Sb2Se3 (space group Pnma), +2.25% biaxial strain in the (100) plane by PBE+D3(BJ) -> electron effective mass 0.30 m_e [measured: unstrained Sb2Se3 (Pnma): electron mass = 2.2 m_e]
Sr2HfZrO6 (space group P4/m) by DFT-PBEsol -> electron effective mass 0.50 m_e
Cd2HgS3 (space group P3m1), +1% biaxial strain in the (0001) plane by DFT-PBEsol -> electron effective mass 0.05 m_e
ScGa2AlO6 (space group R3), +2.4% uniaxial strain along [0001], other dimensions held by DFT-PBE -> electron effective mass 0.37 m_e
Cd2Al3GaS8 (space group C2), +4.5% biaxial strain in the (010) plane by DFT-PBEsol -> electron effective mass 0.24 m_e
SrSnO2 (space group P4mm) by rev-vdW-DF2 -> electron effective mass 0.38 m_e
ZrSn2SiO8 (space group P3m1), on the lattice of TiSn2SiO8 by PW91 -> electron effective mass 0.73 m_e
Si5GeN8 (space group Pm), +1.5% biaxial strain in the (001) plane by DFT-PBE -> electron effective mass 0.45 m_e
LiAlH4 (space group I41/a), +2% uniaxial strain along [001], other dimensions held by DFT-PBE -> electron effective mass 0.48 m_e
AlGa3P4 (space group P-43m), +2.4% biaxial strain in the (001) plane by DFT-PBEsol -> electron effective mass 0.31 m_e
MnTiO3-I, +3.38% shear strain between [1-100] and [11-20] by DFT (LDA) (remark: doubtful) -> electron effective mass 2.35 m_e
Ge2SSe (space group P21/m), -1.6% uniaxial strain along [100] by rev-vdW-DF2 -> electron effective mass 0.25 m_e
BaBeTe2 (space group R-3m) by DFT (LDA) -> electron effective mass 0.38 m_e
Mo3WS8 (space group Imm2), +0.5% uniaxial strain along [100] by GFN1-xTB (tight binding) (remark: doubtful: it relaxed to a cell whose proportions differ from the given one's by over 8%) -> electron effective mass 0.82 m_e
cubic Y2O3 by DFT-r2SCAN -> electron effective mass 0.56 m_e
anti-K2NiF4-type Ca4Sb2O, +0.8% biaxial strain in the (001) plane by DFT-PBEsol -> electron effective mass 0.21 m_e
Sn3GeO8 (space group Cmmm) by r²SCAN+rVV10 -> electron effective mass 0.21 m_e
Sr2ZrTiO6 (space group I4/m) by DFT-PBE (remark: doubtful) -> electron effective mass 0.77 m_e
BaCaZr2O6 (space group P4/mmm) by LAK -> electron effective mass 0.55 m_e
ZnSc2SiO6 (space group I4/m) by DFT (LDA) -> electron effective mass 1.33 m_e
InAlSb2 (space group P-4m2), +1% uniaxial strain along [100], other dimensions held by mBJ (remark: doubtful) -> electron effective mass 0.08 m_e
KLaZr2O6 (space group P4/mmm) by DFT-PBE (remark: doubtful) -> electron effective mass 0.62 m_e
Na2YTe2F (space group Cmmm) by PW91 -> electron effective mass 0.36 m_e
orthorhombic HgO by PBEsol+D3(BJ) (remark: doubtful) -> electron effective mass 1.31 m_e
NaLaTi2O6 (space group Fm-3m) by DFT-r2SCAN -> electron effective mass 0.60 m_e
LiCoOSe (space group R3m), at 6 GPa by DFT (LDA) -> electron effective mass 1.74 m_e
ScAl2BN4 (space group Pm) by DFT-PBE (remark: doubtful) -> electron effective mass 0.35 m_e
CdZnGeO4 (space group Imma), on the lattice of CdZnSnO4 by DFT-PBEsol -> electron effective mass 0.14 m_e
matlockite-type SrFCl (space group P4/nmm) by DFT-r2SCAN -> electron effective mass 0.54 m_e
W4S5Se3 (space group Pm), +1% biaxial strain in the (001) plane by r²SCAN+D3(BJ) -> electron effective mass 0.45 m_e
GaY2H9 (space group P-3m1) by DFT-PBE -> electron effective mass 0.86 m_e
ScGaMgO4 (space group R3m), +1.5% biaxial strain in the (10-10) plane by DFT-PBE -> electron effective mass 0.40 m_e